Computed values

Zr2Hf6Ti [Amm2] / PET-OMAD-S (machine-learned potential) / bulk modulus B_0 103 GPa